First-principles data

Task: estimate the HSE06 hybrid DFT result for the (11-20) surface of CaAuSb (P63mc) (7.0 Å film) (remark: doubtful: it includes the strain energy of another functional's geometry).
Answer: specific surface energy 0.72 J/m^2